DFT results

formula	space group	system	method	remark	result
PtPdV₆SiGe₃	Pm, No. 6	-	HISS	-	theoretical band gap 0.00 eV
La₇Pt₂Te₂	Imm2, No. 44	Sr on the La site (3-fold site), substitution level 1/21	HSE06	-	substitution energy 0.31 eV
Cs₂AgIrCl₆(110) slab	Fm3̄m, No. 225	14.2 Å thick film	r2SCAN	-	surface energy 0.29 J/m²
BaV₂P₂	I4/mmm, No. 139	As on the P site, substitution level 1/10	r2SCAN+SOC	-	density of states within about 0.4 eV of the Fermi level 0.644 states/eV per atom
YPdAs(100) slab	Pnma, No. 62	13.9 Å thick film	HISS+SOC	-	theoretical band gap 0.00 eV
Ga2SeS	R3m	-	r2SCAN+D3(BJ)	-	hole mass (harmonic mean over directions) 0.398 m_e
La₃Sn₄Bi	I4/mcm, No. 140	neutral La vacancy defect (8-fold site), supercell size: 32 atoms, reference: pure elements	LDA	doubtful: it includes the strain energy of another functional's geometry	formation energy 2.73 eV
BaAl₂Ge₂(101) slab	I4/mmm, No. 139	16.1 Å thick film	HSE06	doubtful: it includes the strain energy of another functional's geometry	surface energy 0.73 J/m²
Rb2NaP	P63/mmc	neutral Rb vacancy, 32-atom cell	DD-r2SCANH	-	theoretical gap between filled and empty levels 0.000 eV; net spin moment of the cell 1 μB; largest spin moment on one atom 0.135 μB
ZrVSe₄	P2/m, No. 10	-	r2SCAN+D3(BJ)	-	net magnetic moment 0.19 μB per atom
Cd5S2Se3	C2	(100) surface, 4.7 Å film	MACE-MPA-0 (machine-learned potential)	-	surface energy 0.45 J/m²
Hf₄NiAl	P4/mcc, No. 124	neutral Hf vacancy defect, supercell size: 24 atoms, reference: pure elements	PBEsol	-	formation energy 2.66 eV
Ti₄Ag₇Au	I4mm, No. 107	-	AM05	doubtful: it includes the strain energy of another functional's geometry	energy of mixing from TiAg2 and TiAu2 in the P4/nmm structure 18.49 meV/atom
HfTiGe	I4/mmm, No. 139	-	r2SCAN+SOC	-	density of states within about 0.2 eV of the Fermi level 0.839 states/eV per atom
Ru2PtCoAl4	P4/mmm	Fe substituting for Ru (site 1 of 2), 1 in 8	MS0	-	density of states within about 0.4 eV of the Fermi level 0.284 states/eV per atom; spin polarisation near the Fermi level -13.54 %; net spin moment of the cell 4.646 μB; largest spin moment on one atom 1.249 μB
Nb2WSi2	P4/mbm	-	SevenNet-0 (machine-learned potential)	-	bulk modulus 185 GPa
Zr₆C₅O	C2/m, No. 12	-	HISS	-	volume 12.7 Å³ per atom
LiBaBi	P4/nmm, No. 129	neutral Bi vacancy defect, 24-site supercell	r2SCAN	-	mean outward shift of the defect site's first shell of neighbours 0.074 Å; largest shift of a host atom 0.075 Å
Ru₃Rh₃Co(112̄0) slab	R3m, No. 160	4.0 Å thick film	PBEsol	-	net magnetic moment 0.29 μB per atom
Zr2TiNbN4	P4mm	(110) surface, 6.7 Å film	r2SCAN	-	mean distance to the nearest neighbour 2.131 Å; distance between the film's outermost nuclei 4.724 Å; shortest distance between two atoms 1.987 Å
MgHgZn₂S₄	I4̄2m, No. 121	P on the S site, substitution level 1/16	PBEsol	-	substitution energy 2.28 eV
Sc4Pt2NiZn	R-3m	Ta substituting for Sc (14-fold site), 1 in 16	r2SCAN+SOC	-	substitution energy 1.44 eV
TiHg	-	thin (101)-oriented layer, ~14 Å thick, outermost Hg replaced by Pd	HSE12	doubtful	work function 3.75 eV
FeTeO3F	P21/c	-	AK13	not the ground state	largest spin moment on one atom 4.168 μB